clean (-111)-oriented monoclinic ZrO2 surface, Al atom (bonded to 2 C and Cl, and to O of the surface) of intact adsorbed AlMe2Cl, 0.75 nm⁻² coverage
functional: r²SCAN ΔSCF on r²SCAN+rVV10 geometries
remark: not checked against measurements
Al 2p3/2 BE shift from the vapor-phase Me2AlCl value for Al with bonds to 2 C and Cl: -2.22 eV
Al 2p3/2 initial-state shift with respect to Al bound to 2 C and Cl in the gas-phase AlMe2Cl molecule: -0.81 eV
Al 2p3/2 core-level shift, final-state (screening) term, referenced to Al bound to 2 C and Cl in gaseous Al(CH3)2Cl: -1.41 eV

amorphous Ga-Zn mixed oxide with a molar Ga-to-Zn ratio of 2:1, O atom (of a hydroxyl; neighbours Zn at 2.03 Å (which has 4 O), Ga at 2.09 Å (5 O), Zn at 2.09 Å (4 O); H at 0.973 Å; 0.97 Å from the defect) at interstitial H (charge +1; as a hydroxyl; nearest metals Ga at 2.3 Å, Zn at 2.5 Å, Zn at 2.5 Å, Ga at 2.9 Å and Ga at 3.1 Å), convolved with a 1 eV broadening function, energies calibrated on the observed peak of ZnO
functional: LAK with a full core hole on r²SCAN geometries
remark: such values missed their lab check; a learned potential made the glass
O K-edge absorption onset at a cross section of 0.25 Mb: 533.49 eV
centroid energy of the O K-edge absorption spectrum between 528 and 548 eV: 539.39 eV
O K-edge XAS peak position (1st of 3 peaks): 536.2 eV
energy of the 2nd of 3 maxima in the oxygen K-edge X-ray absorption spectrum: 539.7 eV
position of the 3rd of 3 oxygen K-edge X-ray absorption peaks: 545.4 eV